Computed values

1. Si(100)-(2×1), with one Cl on each dimer atom, etch step (*Ge)2SiCl2 + Cl2(g) → (*Ge)SiCl3 + *GeCl (Cl2 breaking the Si-Ge back bond; once the site has reacted with 1 Cl2; Ge in place of three of the site's Si neighbours), 1.18 nm² cell: ωB97M-V//r2SCAN+rVV10 (remark: r2SCAN+rVV10 missed its lab check on barriers; a lower path may exist; includes the strain of a crowded layer) activation barrier relative to the adsorbed state 0.71 eV, transition-state energy vs. reactants at infinite separation 0.49 eV, reverse activation energy 3.09 eV, overall barrier (largest rise from any state to a later one) 0.71 eV
2. OH-terminated α-quartz SiO2(0001) (9.7 geminal silanols/nm²), etch step (*O)2SiF2 + HF(g) → (*O)SiF3 + *OH (HF breaking the Si-O back bond), A = 1.44 nm² per surface cell: rev-vdW-DF2//r2SCAN+rVV10 (remark: r2SCAN+rVV10 missed its lab check on barriers; a higher saddle may lie on the way) activation barrier relative to the adsorbed state 1.45 eV, transition-state energy vs. reactants at infinite separation 0.84 eV, reverse activation energy 0.88 eV